DFT results

According to WC, InGa5P3As3 (P3m1) has a calculated E_g of 0.32 eV.